Be2Ge2AsP3 (space group C2), Si on P's site by r2SCAN, against HSE06's band edges → depth of the defect's deepest level from the nearer band edge 0.25 eV, acceptor transition level relative to the valence band maximum 0.25 eV, defect capture barrier Eb (classical) 3.14 eV, acceptor PL peak energy 1.13 eV
B14As3P11 (space group R3m, rhombohedral), H_i by r2SCAN+rVV10, against HSE06's band edges → depth of the defect's deepest level from the nearer band edge 0.41 eV, donor ionisation energy (EC − ED) 0.91 eV, acceptor transition level relative to the valence band maximum 0.41 eV, ΔE_form(H_i, q = +1) at the VBM 2.90 eV
BaCa2O3 (space group P-3m1, trigonal), Na_Ca by r2SCAN, against HSE06's band edges → depth of the defect's deepest level from the nearer band edge 0.82 eV, acceptor transition level relative to the valence band maximum 0.82 eV
Zn4Te3Se (space group P-43m, cubic), Li_Zn by a hydrogen-like model (on r2SCAN+rVV10's band mass) (remark: a hydrogen-like estimate) → depth of the defect's deepest level from the nearer band edge 0.08 eV, dopant acceptor ionisation energy from the valence-band edge 0.08 eV
InAl3P4 (space group P63mc), Si on P's site by r2SCAN, against HSE06's band edges → depth of the defect's deepest level from the nearer band edge 0.52 eV, dopant acceptor ionisation energy from the valence-band edge 0.52 eV
Zn3Ga4Ge3N10 (space group P1, triclinic), Mg_Ga by r2SCAN, against HSE06's band edges → depth of the defect's deepest level from the nearer band edge 0.36 eV, dopant acceptor ionisation energy from the valence-band edge 0.36 eV
CsTbS2 (space group R-3m), interstitial H by r2SCAN+rVV10, against HSE06's band edges (remark: 4f levels left out) → depth of the defect's deepest level from the nearer band edge 0.98 eV, donor ionisation energy (EC − ED) 0.98 eV, acceptor transition level relative to the valence band maximum 2.01 eV
CdZn2Be2S5 (space group P1, triclinic), P_S by r2SCAN+rVV10, against HSE06's band edges → depth of the defect's deepest level from the nearer band edge 1.29 eV, acceptor transition level relative to the valence band maximum 1.29 eV, defect capture barrier Eb (classical) 3.41 eV, acceptor PL peak energy 2.29 eV
Hg4CdS5 (space group P3m1, trigonal), H_i by a hydrogen-like model (on r2SCAN+rVV10's band mass) (remark: a hydrogen-like estimate) → depth of the defect's deepest level from the nearer band edge 0.00 eV, donor ionisation energy (EC − ED) 0.00 eV
Ag2HgSnSe3S (space group Cm, monoclinic), H_i by a hydrogen-like model (on r2SCAN+rVV10's band mass) (remark: a hydrogen-like estimate) → depth of the defect's deepest level from the nearer band edge 0.01 eV, donor ionisation energy (EC − ED) 0.01 eV
As4S4 (space group C2/c, monoclinic), P_S by r2SCAN+rVV10, against HSE06's band edges → depth of the defect's deepest level from the nearer band edge 1.05 eV, donor ionisation energy (EC − ED) 1.84 eV, acceptor transition level relative to the valence band maximum 1.05 eV, defect capture barrier Eb (classical) 0.61 eV, acceptor PL peak energy 0.95 eV
Al3AsP2 (space group Imm2, orthorhombic), H_i by r2SCAN+rVV10, against HSE06's band edges → depth of the defect's deepest level from the nearer band edge 0.99 eV, donor ionisation energy (EC − ED) 0.99 eV, acceptor transition level relative to the valence band maximum 1.14 eV, ΔE_form(H_i, q = +1) at the VBM 0.97 eV
Ga2Al8As5P5 (space group C2, monoclinic), Si_P by r2SCAN, against HSE06's band edges → depth of the defect's deepest level from the nearer band edge 0.22 eV, acceptor transition level relative to the valence band maximum 0.22 eV, defect capture barrier Eb (classical) 5.23 eV, acceptor PL peak energy 1.59 eV
SnGe2Si (space group I-42d, tetragonal), Al_Si by a hydrogen-like model (on r2SCAN's band mass) (remark: a hydrogen-like estimate) → depth of the defect's deepest level from the nearer band edge 0.01 eV, ionisation energy of the Al acceptor (EA − E_VBM) 0.01 eV
β-SiB3, Al_Si by r2SCAN, against HSE06's band edges → depth of the defect's deepest level from the nearer band edge 1.02 eV, acceptor transition level relative to the valence band maximum 1.16 eV, defect capture barrier Eb (classical) 1.24 eV, acceptor PL peak energy 0.97 eV
CuCdAlTe3 (space group Cm), Be on Al's site by r2SCAN+rVV10, against HSE06's band edges → depth of the defect's deepest level from the nearer band edge 0.15 eV, dopant acceptor ionisation energy from the valence-band edge 0.15 eV
CdBeTe2 (space group P4_12_12, tetragonal), Sb_Te by r2SCAN+rVV10, against HSE06's band edges → depth of the defect's deepest level from the nearer band edge 0.69 eV, acceptor transition level relative to the valence band maximum 0.69 eV, defect capture barrier Eb (classical) 1.70 eV, acceptor PL peak energy 1.45 eV
ZnSiO3 ilmenite, V_Zn by r2SCAN, against HSE06's band edges → depth of the defect's deepest level from the nearer band edge 1.62 eV
tetradymite (Bi2Te2S) (space group R-3m), interstitial H by a hydrogen-like model (on r2SCAN+rVV10's band mass) (remark: a hydrogen-like estimate) → depth of the defect's deepest level from the nearer band edge 0.00 eV, donor ionisation energy (EC − ED) 0.00 eV
Cd2Zn2PSe2Br (space group P1), Li on Zn's site by r2SCAN+rVV10, against HSE06's band edges → depth of the defect's deepest level from the nearer band edge 0.86 eV, acceptor transition level relative to the valence band maximum 0.86 eV
Mg18GeSe6S13 (space group R3), P on S's site by r2SCAN+rVV10, against HSE06's band edges → depth of the defect's deepest level from the nearer band edge 0.53 eV, dopant acceptor ionisation energy from the valence-band edge 0.53 eV
MgCdBe2S4 (space group Pc, monoclinic), P_S by r2SCAN, against HSE06's band edges → depth of the defect's deepest level from the nearer band edge 1.58 eV, acceptor transition level relative to the valence band maximum 1.58 eV, defect capture barrier Eb (classical) 3.47 eV, acceptor PL peak energy 2.16 eV
Mo2SeS3 (space group P3m1, trigonal), Ta_Mo by a hydrogen-like model (on r2SCAN+rVV10's band mass) (remark: a hydrogen-like estimate) → depth of the defect's deepest level from the nearer band edge 0.09 eV, ionisation energy of the Ta acceptor (EA − E_VBM) 0.09 eV